crystal  symmetry  system  theory  remark  ω_max(Γ) [cm^-1]
TaPd₂Al  P4/mmm  -1% biaxial strain in the (001) plane  DFT (PBEsol)  without LO-TO splitting  308
GaNbO4  F-43m  -  hybrid DFT (HSE06)  without LO-TO splitting  1049
KBa₂SbO₅  Immm  -  SevenNet-l3i5 (machine-learned potential)  without LO-TO splitting  586
SnSi₃Ge₄  Pm  -  DFT (PBEsol)  without LO-TO splitting  453
TaNb2C3  P4/nmm  -  PET-OMat-S (machine-learned potential)  without LO-TO splitting  588
SnSe₂  I4̄2d  -4.5% uniaxial strain along [110], other dimensions held  hybrid DFT (HSE06)  without LO-TO splitting  251
CrB-type ZrSi  -  +3% biaxial strain in the (010) plane  DFT (r2SCAN)  without LO-TO splitting  351
ZrSi4C5  P3m1  -  GFN1-xTB (tight binding)  without LO-TO splitting  830